Mn$_{3}$RuSi$_{4}$Y$_{2}$ (No. 115); HSE06; calculated band gap E$_{g}$ 0.0 eV
Mo3Ir2Cu3 (R32); r²SCAN+rVV10; calculated band gap E$_{g}$ 0.0 eV
BrCl$_{4}$InK$_{4}$ (No. 8), (001)-plane biaxial strain: +2.4%; B3PW91; calculated band gap E$_{g}$ 4.6 eV
Ga5AlAs4Sb2 (P3m1), +1.2% biaxial strain in the (0001) plane; N12; calculated band gap E$_{g}$ 0.0 eV
Ge$_{2}$Pt$_{2}$Zn (No. 164); rev-vdW-DF2; calculated band gap E$_{g}$ 0.0 eV
ScCrIr6 (P4/mmm), on the lattice of TiCrIr6; HSE06; calculated band gap E$_{g}$ 0.0 eV
C$_{14}$H$_{12}$N$_{2}$S$_{4}$ (No. 2), external pressure of 8 GPa; HSE06+D3(BJ); calculated band gap E$_{g}$ 1.3 eV
SiO2 (Fd-3m); LDA; calculated band gap E$_{g}$ 5.3 eV; vs experiment: SiO2 (amorphous, fused silica): band gap = 9.0 eV (298 K)
Rb2Ag2HfTe4 (C2/m), +2% biaxial strain in the (001) plane; HSE06; calculated band gap E$_{g}$ 0.6 eV
C$_{2}$Hf$_{3}$In$_{2}$Zr (No. 156); PBEsol; calculated band gap E$_{g}$ 0.0 eV
MnFeIr2Co2Pb2 (P-4m2); r2SCAN; calculated band gap E$_{g}$ 0.0 eV
C$_{6}$H$_{8}$O$_{2}$ (No. 15), external pressure of 8 GPa; B3LYP; calculated band gap E$_{g}$ 3.4 eV